crystal, symmetry, case, theory, remark, result
gaseous CuCl(NH2), -, name: amidochlorocopper, binary-encounter-Bethe (BEB) theory on Hartree-Fock orbitals with an ωB97M-V threshold, not checked against measurements; its ionization threshold is unsure; Hartree-Fock's electronic state may differ from DFT's, electron-impact ionisation rate coefficient for Maxwellian electrons at kT = 2 eV 2.7e-16 m³/s; electron-impact ionisation rate coefficient for Maxwellian electrons at kT = 3 eV 2e-15 m³/s; electron-impact ionisation rate coefficient for Maxwellian electrons at kT = 5 eV 1.2e-14 m³/s; electron-impact ionisation rate coefficient for Maxwellian electrons at kT = 10 eV 5.8e-14 m³/s
amorphous HfO2 surface with an OH density of 6.7 nm⁻², -, "reaction O-H* + HfCp(NMe2)3 → O-Hf(C5H5)(NMe2)2* + HNMe2 (HfCp(NMe2)3 = (cyclopentadienyl)tris(dimethylamido)hafnium) at a full inhibitor layer of aniline (bound by aniline + OH* → C6H6N* + H2O; 4.2 per nm²), 1.19 nm² slab cell, gas phase at 10 Pa", transition-state theory on ωB97M-V//r²SCAN+rVV10, "not checked against measurements; a surface atom is drawn up, over an unknown barrier; an unconfirmed saddle; one patch of a glass that a learned potential made; with estimated vibrations", "Arrhenius activation energy at 250 °C, relative to the adsorbed state 2.31 eV; log10(k/s⁻¹) from the adsorbed state at 250 °C -14.1; log10 of the reactive sticking coefficient at 250 °C -26.2"
a-InGaZnO4 model prepared by cooling at 270 K/ps, -, "Ga atom (bonded to 4 O; 3.25 Å from the defect) at an O vacancy (charge +2; the missing O was bonded to 2 In and 1 Zn; nearest metals Zn at 2.0 Å, In at 2.0 Å, In at 2.6 Å, Ga at 3.1 Å and Ga at 3.2 Å)", LAK on r²SCAN geometries, such values missed their lab check; a learned potential made the glass, ⁷¹Ga quadrupolar coupling constant C_Q 21.4 MHz
W(CO)6 on a distorted clean cubic TaN(100) surface, -, "molecular adsorbate, areal density 0.65 nm⁻²", r²SCAN+rVV10, "this method missed its lab check; a lower magnetic state wasn't used; the thin slab distorts; the surface is metastable, as it has a lower form", "energy of adsorption, negative when adsorption is favorable -3.47 eV"
"HfO2:Y (monoclinic P21/c, 12.5 cat.% Y, compensating V_O at 3.12% of O sites, dopants sequentially filling adjacent cation planes ⊥ polar-phase c axis)", -, "Hf28Y4O62 supercell, zero stress", DFT-LDA, not checked against measurements, shortest edge length of the pseudo-cubic unit cell 5.083 Å; intermediate axis length of the pseudocubic unit cell 5.150 Å; longest pseudocubic lattice parameter 5.230 Å
beta-Si3N4, No. 176, "S at the N position, most favourable atomic arrangement for each defect charge", r2SCAN meta-GGA, a doubtful state; not checked against measurements, "Ω_rel for q = -1 with EF at the valence-band maximum 10.3 Å^3; relaxation volume in charge state -1 with the Fermi level at the conduction band minimum 8.0 Å^3; dE_f/dε_∥ ((001) biaxial strain, tension positive, charge state -1, EF = E_VBM) -386 meV/%; dE_f/dε for uniaxial stress ∥ [100] (ε > 0 in tension, q = -1, EF = E_VBM, min. over orientations) -181 meV/%; max. dE_f/dε over orientations (uniaxial stress ∥ [100], tensile ε > 0, q = -1, EF = E_VBM) -52 meV/%"
sigma-5 (310)[001] symmetric tilt grain boundary in fcc Rh with S impurity, -, solute coverage of one atom per 0.91 nm², RPBE, the same calculation in r2SCAN missed its lab check, solute segregation energy to the lowest-energy site from a substitutional site in bulk Rh (negative if bound) -1.65 eV
Ti6Si2B, No. 189, r2SCAN-optimized geometry, PBEsol + Boltzmann transport with a constant mean free path, the same calculation in r2SCAN missed its lab check; so anisotropic that a polycrystal's value can lie far from the mean, "ordinary Hall coefficient R0 at 295 K in a weak field parallel to a (negative for electron-like carriers) 1.83 ×10⁻¹⁰ m³/C; ordinary weak-field Hall coefficient at 295 K with the field along the c axis (negative for electron-like carriers) 8.99 ×10⁻¹⁰ m³/C; 295 K ordinary Hall coeff. (low field, avg. over directions, − for electrons, + for holes) 4.21 ×10⁻¹⁰ m³/C"